Calculated properties

We ran WC on C1 Ge3 Si6 Sn2 (C2, No. 5) (remark: doubtful: it includes the strain energy of another functional's geometry) and found that its ΔE_mix vs. C2 Si6CGe5 and C2 Si6CSn5 is 12.47 meV/atom.

We ran HSEsol on Ni4AuS8 (F-43m) and found that its electronic DOS in a window of about ±0.4 eV centered on the Fermi energy is 0.390 states/eV per atom.

When a (110) slab of copper germanium sulfide (Cu2GeS3) (Cmc21, No. 36) (d_slab = 11.1 Å) is calculated with HISS, the E_vac − E_VBM is 6.30 eV.

When the Ge3 Ni1 Pt5(010) surface (Amm2, No. 38) (d_slab = 5.8 Å) is calculated with r²SCAN+rVV10, the electron work function is 5.13 eV.